harmonic phonons in HSE06 (as a correction to r²SCAN's) predicts that Ga2Si2O7 (C2/c) (element: O) has an rms vibrational amplitude of oxygen along a single axis at 0 K with the HSE06 hybrid functional of 0.055 Å and an rms vibrational amplitude of oxygen along a single axis at 298 K with the HSE06 hybrid functional of 0.083 Å.